Formula & Case & Theory & Remark & Transition level below conduction band (+2/0) [eV] & Transition level above valence band (+2/0) [eV] \\
\hline
self-trapped-hole peroxide state (q = +2) in amorphous InGaZnO₄ & localized within a few Å of an O site at the valence band maximum, originally coordinated by one Zn (1.91 Å) and two In (2.04, 2.10 Å) & HSE06 & a learned potential made the glass; not checked against measurements, and a related check on crystals missed; one site in one model & 1.55 & 0.92 \\